DFT results

formula  space group  functional  wavenumber of the most intense infrared band [cm-1]  I<sub>IR</sub> of the strongest band [km/mol]  total intensity of the IR-active modes [km/mol]  maximum polar LO phonon wavenumber [cm-1]
tetragonal aluminum monoxycarbide  No. 115  r2SCAN  812  1681  4384  956
rhombohedral Ce1 N2 Sr1  No. 166  r2SCAN  175  5575  7264  510
triclinic Co1 F1 O4 S1  No. 2  r²SCAN+U and HSE06  1105  1886  7544  1253
tetragonal Ba1 Gd2 O5 Pt1  No. 127  r²SCAN and HSE06  590  1546  7162  712
fluorite-type uranium dinitride  -  r2SCAN  317  10114  10114  588
orthorhombic bismuth selenobromide  No. 62  r²SCAN+rVV10 and r²SCAN  54  286  613  196
triclinic As2 Ca1 S4  No. 1  r²SCAN+rVV10 and r²SCAN  272  777  2869  431
cubic P1 Rh1 Se1  No. 198  r2SCAN  381  521  1045  408
trigonal F7 La1 Sr2  No. 156  r2SCAN  174  799  2573  447
Cr2O3  R-3c  PBEsol+U  532  1626  3681  710
monoclinic Cu1 O6 Te1 Zn2  No. 14  r²SCAN and HSE06  445  653  6197  802
tetragonal copper tungsten selenide  No. 111  r²SCAN+rVV10 and r²SCAN  304  173  218  309
rhombohedral Al1 Ga1 Se6 Zn3  No. 146  r2SCAN  347  572  2387  363
BaAg2Hg2O4  P4/nbm  r2SCAN  575  1707  3293  615
La2CoCrO6  R-3  r²SCAN+U and HSE06  422  2553  9913  709
trigonal Ba2 N2 O12 Si6 Sr1  No. 147  r2SCAN  918  6842  16990  1138